Simulation summary

According to DFT-HSE06, a N–N defect pair (N(O)–N(O)) in HfZrO4 (No. 7) (polar orthorhombic phase, Hf and Zr in alternate (001) planes, charge +1, spin 1/2, on the O site with 1 Hf and 2 Zr at a mean 2.11 Å and the O site with 1 Hf and 2 Zr at a mean 2.11 Å, about C1 symmetry, nucleus: N with 1 N at 1.36 Å, 1 Zr at 2.06 Å and 1 Hf at 2.16 Å, part of the defect and with the most spin) has an atomic p spin population ρp (PAW sphere) of 0.356 electrons.
At the transition-state theory with Eckart tunneling on PW6B95-D3(BJ)//ωB97X-D3(BJ) level, the formation of Ta(CH3O)4(HCHO) and CH4 from Ta(CH3O)5 and CH3 via gas-phase abstraction (remark: not checked against measurements) shows a log10 rate constant (cm3 molecule-1 s-1, 100 °C, high-P limit) of -17.1, a log10 rate constant (cm3 molecule-1 s-1, 200 °C, high-P limit) of -16.5, a log10 rate constant (cm3 molecule-1 s-1, 300 °C, high-P limit) of -16.0 and a log10 rate constant (cm3 molecule-1 s-1, 400 °C, high-P limit) of -15.6.
At the r²SCAN on HSE06 geometries level, Ni at the Zr position (Ni(Zr)) in monoclinic ZrO2 (No. 14) (charge +2, spin 1, about C1 symmetry, nucleus: O with 3 Zr at 2.06 to 2.14 Å, 4.73 Å from the atom with the most spin) (remark: a lower, rearranged state exists) shows an e²qQ/h for ¹⁷O of -0.77 MHz and a N↑ − N↓ in the atom's Voronoi cell of 0.080 electrons.
At the DFT-r2SCAN level, a Ga atom (bonded to 5 O; 2.92 Å from the defect) at an O vacancy with one H 2.3 Å away (charge -1; as H on metal; the missing O was bonded to 1 In, 2 Ga and 1 Zn; the metals nearest to the vacant site are Ga at 1.6 Å, In at 1.7 Å, Ga at 2.5 Å, Zn at 2.6 Å and In at 3.7 Å) in amorphous In-Ga-Zn-O (In:Ga:Zn = 1:2:1) (remark: such values missed their lab check; a learned potential made the glass; metals trap two of the electrons, and in HSE06 such forms are almost never as stable as charge +1) shows a ⁷¹Ga quadrupole coupling C_Q (eQV_zz/h) of 11.1 MHz and an asymmetry parameter of the nuclear quadrupole interaction of 0.71.
According to HSE06 on r²SCAN geometries, BP:O (F-43m, [O] = 2.7×10²¹ cm⁻³, 6.25% of the P sublattice) (periodically repeated neutral impurity with 3m point symmetry, at the pure host's r2SCAN lattice constants, SOC not included) (remark: not checked against measurements) has an O character at the bottom of the conduction band of 3.7 % and a CBM spin splitting (minority − majority) of -0.387 eV.
At the PBEsol ΔSCF on r²SCAN+rVV10 geometries level, an O atom (bonded to C and Ti, and to Ta of the surface; one of 4 alike) of intact adsorbed Ti(OiPr)4 on distorted form of the adsorbate-free c-TaN(100) surface (θ = 0.65 nm⁻²) (remark: its lab check passed, but had no case like this; the thin slab distorts; the surface is metastable, as it has a lower form; the slab is probably too thin, so it may be 0.4 eV off; the hole is probably overscreened in this small cell) shows an O 1s binding energy (referenced to the Fermi level, calibrated to one measured line) of 532.20 eV.
According to B3LYP-D4/C-PCM, the intermediate in the aqueous cleavage of the Ge-Ge bond of Ge(GeH3)(OH)2-GeH3 (a cluster model of germanium) by water (2 further explicit waters, in pure water, direct path with no adduct; at this point: with the bond broken and a new group on the center) has a germanium–germanium separation along the bond to the leaving group of 4.893 angstrom.
According to r²SCAN+rVV10, Pd at the In position (Pd(In)) in InSb-I has a nearest-neighbor Pd-Sb distance (charge state 0) of 2.59 angstrom and a Pd displacement from the ideal lattice site, charge state 0 of 0.01 angstrom.
According to DFT-r2SCAN, a Zn atom (bonded to 3 O; to 4 O without the defect; 1.77 Å from the defect) at an O vacancy (charge 0; the missing O was bonded to 1 In, 1 Ga and 2 Zn; nearest metals Ga at 1.3 Å, Zn at 1.8 Å, Zn at 1.9 Å, In at 2.4 Å and In at 3.3 Å) in amorphous In-Ga-Zn oxide (In:Ga:Zn = 2:3:1) (remark: not checked against measurements; a learned potential made the glass; with the core hole its sign may differ) has an initial-state contribution to the Zn 1s binding energy shift from the average over Zn atoms in the defect-free film of 0.60 eV and an initial-state ΔBE(Zn 1s) vs. the same atom without the defect of 0.74 eV.
At the rev-vdW-DF2 level, CH2CHCH adsorbed on Al-terminated NiAl(100) shows a Bader net charge Q_ads of -2.56 e, a ΔΦ (after minus before adsorption) at one adsorbate per 1.0 nm² of 0.12 eV and a maximum harmonic vibrational wavenumber of the adsorbate of 2942 cm^-1.
According to r²SCAN+rVV10//rev-vdW-DF2, HBr(ads) on the mixed Si–Ti termination of C54-TiSi2(131) (unit cell edges a < b < c) (remark: the same calculation in rev-vdW-DF2 missed its lab check; some starts fell apart, so it may be short-lived) has a chemisorption or physisorption energy (negative if bound) of -0.73 eV.
According to DFT-r2SCAN, C at the Zn position (C(Zn)) in zinc-blende ZnS has an unpaired electron count at charge +2 of 0.0, an unpaired electron count at charge +1 of 1, an unpaired electron count at charge 0 of 0.0, an unpaired electron count at charge -1 of 1, an unpaired electron count at charge -2 of 0.0 and a μ_C in the PAW sphere at defect charge state q = +1 of 0.41 Bohr magnetons.
At the DFT-r2SCAN level, Li migration by the vacancy mechanism in ZrB2 (P6/mmm) (on Zr's site, paired with a vacancy of Zr) (remark: not checked against measurements; a lower, disordered structure isn't counted; activation energies built on it missed their lab check) shows a barrier to migration parallel to the (001) plane of 4.41 eV, an Em (3D), upper bound of 8.09 eV and an energy of the highest solute–vacancy exchange transition state above the lowest-energy solute–vacancy pair of 1.30 eV.
At the DD-PBE0 on HSE06 geometries level, a F–F defect pair (F(O)–F(O)) in alpha-quartz GeO2 (charge +1, spin 1/2, about C1 symmetry, nucleus: Ge with 3 O at 1.73 to 2.08 Å, part of the defect and with the most spin) (remark: this charge is never the stable one) shows a nuclear quadrupole coupling constant CQ of ⁷³Ge of -89.2 MHz and a N↑ − N↓ in the atom's Voronoi cell of 0.533 electrons.
At the ωB97M-V/SMD//B3LYP-D4 with no outer waters level, the uncharged aqueous species [Cd(C2H3O2)(OH)(H2O)3] (distorted trigonal bipyramidal, singlet, ligand bound by 1 carboxyl O; ligand, in any protonation state: acetate) shows a HOMO eigenvalue of -10.086 eV, an energy of the lowest unoccupied molecular orbital (which may be diffuse) of 0.488 eV, an implicit-solvent free energy of solvation of -143.0 kJ mol⁻¹ and a molecular electric dipole moment of 8.07 D.
At the binary-encounter-Bethe (BEB) theory on G0W0 levels//ωB97X-D3(BJ) level, gaseous Cr(acac)3 (name: tris(acetylacetonato)chromium) (remark: not checked against measurements) shows a 10 eV total electron ionisation (EI) cross-section of 0.966 Å², a 12 eV total electron ionisation (EI) cross-section of 2.87 Å², a 15 eV total electron ionisation (EI) cross-section of 7.41 Å², a 20 eV total electron ionisation (EI) cross-section of 18.4 Å², a 30 eV total electron ionisation (EI) cross-section of 34.8 Å² and a 50 eV total electron ionisation (EI) cross-section of 49.0 Å².
At the B3LYP-D4/C-PCM level, the second transition state in the aqueous cleavage of the Si-C bond of SiF3-CH3 (a cluster model of a low-k organosilicate) by water (6 further explicit waters, in pure water, associative path; at this point: 2 H transfers) shows a Si(central)–C(leaving) bond length of 1.859 angstrom and a modulus of the imaginary frequency ωi of 559 cm^-1.
According to RPBE//rev-vdW-DF2, ScI3* dissociation to ScI2* and I* on the Al/Sc-terminated Al3Sc(111) surface at a preadsorbed C2H5 coverage of 5.2 nm⁻² (1.16 nm² of surface per periodic cell) (remark: the layer rearranges into a higher form than its reference, and a lower one may exist; getting through the layer probably has a higher barrier; only an estimate, as no saddle converged) has an Ea from the adsorbed reactant of 2.28 eV and an Ea,app (from the gas-phase reactant) of 2.06 eV.
At the transition-state theory on HSE06-D3(BJ)//r²SCAN+rVV10 level, the reaction N-Ti(NMe2)3* + N2H4 → N-Ti(NMe2)2(NHNH2)* + HNMe2 (co-reactant's ligand exchange; following N-H* + Ti(NMe2)4 → N-Ti(NMe2)3* + HNMe2; the grafted Ti is bonded to one NH of the surface) on β-Si3N4(0001) with respective NH2 and NH surface densities of 6.0 and 6.0 nm⁻² (calculated in a cell of 1.50 square nanometers) (remark: r2SCAN+rVV10 missed its lab check on barriers) shows a common logarithm of the reaction rate in s⁻¹ per open site under 1 Torr of reactant gas at 100 °C of -2.7, a common logarithm of the reaction rate in s⁻¹ per open site under 1 Torr of reactant gas at 200 °C of -1.8, a common logarithm of the reaction rate in s⁻¹ per open site under 1 Torr of reactant gas at 300 °C of -1.1, a common logarithm of the reaction rate in s⁻¹ per open site under 1 Torr of reactant gas at 400 °C of -0.6, a log10 of the rate constant (s⁻¹) for reaction from the adsorbed state at 100 °C of 1.9 and a log10 of the rate constant (s⁻¹) for reaction from the adsorbed state at 200 °C of 4.3.
According to DFT-HSE06, a vacancy–Na defect pair (V(O)–Na(Mg)) in B1 MgO (charge 0, spin 1/2, about C4v symmetry, nucleus: O with 5 Mg at 2.02 to 2.11 Å and 1 Na at 2.21 Å, 4.8 Å from the atom with the most spin, mean of 4 alike) has an atomic p spin population ρp (PAW sphere) of 0.008 electrons.
At the r²SCAN+rVV10//rev-vdW-DF2 level, the reaction Ni(EtCp)2* → Ni(cyclo[C(CHCH3)CHCHCHCH])(EtCp)* + H* on Ni/Si-terminated NiSi(111) precovered with 1.3 (EtCp) per nm² (1.54 nm² of surface per periodic cell) (remark: the same calculation in rev-vdW-DF2 missed its lab check on clean surfaces' barriers; any barrier to entering the layer is left out) shows an Ea,app (from the gas-phase reactant) of -0.99 eV.
At the r²SCAN with semicore states level, a Ga atom (bonded to 4 O at 1.80 to 1.88 Å) (the 3rd highest in coupling of 3 such) in a-Ga-Zn-O (cation ratio Ga:Zn = 1:2) (melt-quench model no. 4, without defects) (remark: such values missed their lab check; a learned potential made the glass) shows a ⁷¹Ga quadrupole coupling C_Q (eQV_zz/h) of -12.2 MHz.
According to HISS, a regular Si atom (as a self-trapping site) near the interface of amorphous SiO2 on amorphous InGaZnO4 (model 2) (5.5 Å into the amorphous SiO2 from interface 1, at a site bonded to 4 O, Fermi level at the VBM of amorphous InGaZnO4) (remark: one site in one model; not checked against measurements) has a formation energy for charge 0 with the neutral as-built site as zero of 0.00 eV.
At the DFT-r2SCAN level, atomic Ir incorporated interstitially in silicon-rich a-SiN:H ([H] = 13 at.%) (q = 0, average of the lowest-energy sites of the cells) (remark: this method missed its lab check; the glass is a bond-switching model; an electronic state is unsure) shows a d_min(Ir–X), X = any neighbouring atom of 1.96 angstrom.